DFT results

r2SCAN run on Au1 Ir1 La6 Ru2 in R3 finished: iridium electric field gradient (Vzz) = -8.89 ×10²¹ V/m², iridium electric field gradient (EFG) asymmetry parameter = 0.00, modulus of the iridium nuclear quadrupole coupling e²Qq/h = 175 MHz, highest-frequency Ir NQR line = 87.7 MHz, gold electric field gradient (Vzz) = -12.4 ×10²¹ V/m², gold electric field gradient (EFG) asymmetry parameter = 0.00
r2SCAN run on Au1 Ni2 Y3 in P4/mmm finished: gold electric field gradient (Vzz) = -4.75 ×10²¹ V/m², gold electric field gradient (EFG) asymmetry parameter = 0.00, modulus of the gold nuclear quadrupole coupling e²Qq/h = 62.8 MHz, highest-frequency Au NQR line = 31.4 MHz
r2SCAN run on TiPtCuAu in I-4m2 finished: gold electric field gradient (Vzz) = -2.58 ×10²¹ V/m², gold electric field gradient (EFG) asymmetry parameter = 0.00
r2SCAN run on Al7 Au3 Ca1 in R-3c finished: gold electric field gradient (Vzz) = -11.1 ×10²¹ V/m², gold electric field gradient (EFG) asymmetry parameter = 0.50
r2SCAN run on Cu2 Pt1 in C2/m finished: platinum electric field gradient (Vzz) = 5.50 ×10²¹ V/m², platinum electric field gradient (EFG) asymmetry parameter = 0.24
r2SCAN run on Ge2 In6 Pt1 in P-62m finished: platinum electric field gradient (Vzz) = 6.27 ×10²¹ V/m², platinum electric field gradient (EFG) asymmetry parameter = 0.00
r2SCAN run on Ag2 Au1 In1 in I4/mmm finished: silver electric field gradient (Vzz) = 0.20 ×10²¹ V/m², gold electric field gradient (Vzz) = -10.3 ×10²¹ V/m², gold electric field gradient (EFG) asymmetry parameter = 0.02, modulus of the gold nuclear quadrupole coupling e²Qq/h = 136 MHz, highest-frequency Au NQR line = 67.9 MHz
r2SCAN run on Ag1 Au1 F3 in P21/c finished: gold electric field gradient (Vzz) = -7.45 ×10²¹ V/m², gold electric field gradient (EFG) asymmetry parameter = 0.66, modulus of the gold nuclear quadrupole coupling e²Qq/h = 98.5 MHz, highest-frequency Au NQR line = 52.8 MHz